First-principles data

hexagonal BN, substitutional carbon on the boron site neighboring a vacancy on the nitrogen sublattice, at the measured lattice, charge 0, Cs symmetry, atom: the defect's C, with 2 N as neighbours by RPBE => Einstein frequency along the stiffest axis (all other atoms fixed) 969 cm^-1
wurtzite GaN (P6₃mc), substitutional phosphorus on the nitrogen site neighboring interstitial fluorine, charge +1, Cs symmetry, atom: the defect's P, with 1 F and 3 Ga as neighbours by r²SCAN => Einstein frequency along the stiffest axis (all other atoms fixed) 492 cm^-1, Einstein wavenumber along the intermediate principal axis (all other atoms fixed) 432 cm^-1, lowest principal Einstein frequency of the atom with the rest of the lattice held fixed 392 cm^-1